{"formula": "α-cristobalite SiO2(101) with a single-silanol density of 4.9 nm⁻²", "case": "band of the bend of OH bonded to Hf (the lower in wavenumber of 2 such; one mode per cell) at the reacting site after the step O-Hf(NEtMe)(OH)2* + H2O → O-Hf(OH)3* + HNEtMe (earlier: Hf(NEtMe)4 binds at O-H and loses NEtMe as HNEtMe, then H2O replaces the grafted group's NEtMe with OH, releasing HNEtMe (twice)), 1.6 nm² supercell", "xc": "DFT-PBEsol", "remark": "not checked against measurements; the product may have lower forms; less sure, as it couples to atoms that were held", "IR intensity per cell from the dynamic dipole normal to the surface [km/mol]": 0.9}
{"formula": "Si(100)-2×1 saturated with one NH2 and one H per dimer (NH2 groups aligned on one side of the row)", "case": "band of the rock of NH2 bonded to Si (3 modes per cell) at the reacting site after the step N-H* + MoO2Cl2 → N-MoO2Cl* + HCl, 1.2 nm² supercell", "xc": "DFT-PBEsol", "remark": "not checked against measurements; the product may have lower forms; rough, from few k-points", "IR band intensity per simulation cell (sum over both field directions parallel to the surface) [km/mol]": 190}
{"formula": "hydroxylated monoclinic HfO2(-111), with 2.3 terminal OH and 2.3 bridging OH per nm²", "case": "band of the bend of OH bonded to two Hf (the higher in wavenumber of 2 such; 2 modes per cell) at the reacting site before the step O-H* + ZrCl4 → O-ZrCl3* + HCl, 1.3 nm² cell", "xc": "r2SCAN+rVV10", "remark": "not checked against measurements", "IR intensity per cell from the dynamic dipole normal to the surface [km/mol]": 2.2}